DFT results

* Ti3VC3 [Cmcm, No. 63], (001) face, t_film = 10.8 Å: MS0 (remark: doubtful: it includes the strain energy of another functional's geometry) surface energy per unit area 1.81 J m⁻²
* Fe2GeO5 [Cmcm, No. 63], (001) face, t_film = 9.4 Å: SevenNet-l3i5 (machine-learned potential) surface energy per unit area 0.99 J m⁻²
* Cs2CuBrCl6 [I4/mmm], (100) surface, 3.7 Å film: DFT (LDA) (remark: doubtful: it includes the strain energy of another functional's geometry) surface energy per unit area 0.23 J m⁻²
* Nb2VAu2 [I4/mmm, No. 139], (001) face, t_film = 22.8 Å: DFT-PBEsol surface energy per unit area 1.68 J m⁻²
* ordered AlP0.6As0.2Sb0.2 [R3m, No. 160], (11-20) face, t_film = 8.0 Å: DFT (LDA) (remark: doubtful: it includes the strain energy of another functional's geometry) surface energy per unit area 0.84 J m⁻²
* Y6RuGa2 [P-62m, No. 189], (10-10) face, t_film = 13.4 Å: optPBE-vdW (remark: doubtful: it includes the strain energy of another functional's geometry) surface energy per unit area 1.09 J m⁻²
* MoGeSi [P4/nmm, No. 129], (100) face, t_film = 6.8 Å: PET-OMat-S (machine-learned potential) surface energy per unit area 1.84 J m⁻²
* TaCo2Ga [Fm-3m], (110) surface, 4.2 Å film: DFT-PBEsol surface energy per unit area 2.24 J m⁻²
* Ti3Fe2Pd [P4/mmm, No. 123], (110) face, t_film = 4.1 Å: DFT-PBEsol surface energy per unit area 2.25 J m⁻²
* FeCoPt2 [I4/mmm, No. 139], (100) face, t_film = 9.4 Å: SevenNet-l3i5 (machine-learned potential) surface energy per unit area 2.12 J m⁻²
* CaSnO3 [R-3], (11-20) surface, 8.3 Å film: DFT-HSE06 surface energy per unit area 1.23 J m⁻²
* AgCu8 [R-3, No. 148], (0001) face, t_film = 6.3 Å: EAM (force field) surface energy per unit area 1.30 J m⁻²
* Zr2O [P-3m1, No. 164], (11-20) face, t_film = 4.9 Å: MS-PBEl (remark: doubtful: it includes the strain energy of another functional's geometry) surface energy per unit area 1.71 J m⁻²
* FeCo5Ni2 [I4/mmm, No. 139], (100) face, t_film = 3.5 Å: WC (remark: doubtful: it includes the strain energy of another functional's geometry) surface energy per unit area 3.15 J m⁻²
* Ba3LaO4 [Pmn2_1, No. 31], (010) face, t_film = 7.6 Å: DFT-PBEsol surface energy per unit area 0.31 J m⁻²
* V3W5 [P4/mmm, No. 123], (110) face, t_film = 4.4 Å: MACE-MPA-0 (machine-learned potential) surface energy per unit area 2.97 J m⁻²
* TiRuIrAl [F-43m, No. 216], (110) face, t_film = 10.7 Å: DFT-r2SCAN surface energy per unit area 2.84 J m⁻²
* Pt2AuCu [P6_3/mmc, No. 194], (11-20) face, t_film = 6.9 Å: EAM (force field) surface energy per unit area 1.98 J m⁻²
* B3 LiCl, (110) face, t_film = 3.8 Å: DFT-r2SCAN surface energy per unit area 0.25 J m⁻²
* Ta2WCu [P4/mmm, No. 123], (110) face, t_film = 4.6 Å: DFT-PBEsol surface energy per unit area 2.61 J m⁻²
* TiVN [P4/nmm, No. 129], (100) face, t_film = 4.5 Å: SevenNet-l3i5 (machine-learned potential) surface energy per unit area 2.62 J m⁻²
* VMo3 [Immm, No. 71], (010) face, t_film = 4.4 Å: DFT-HSE06 (remark: doubtful: it includes the strain energy of another functional's geometry) surface energy per unit area 3.18 J m⁻²
* RhPt3 [R-3m, No. 166], (11-20) face, t_film = 6.9 Å: MACE-MPA-0 (machine-learned potential) surface energy per unit area 2.08 J m⁻²
* Nb7Rh6 [R-3m, No. 166], (10-11) face, t_film = 4.4 Å: DFT (LDA) (remark: doubtful: it includes the strain energy of another functional's geometry) surface energy per unit area 3.00 J m⁻²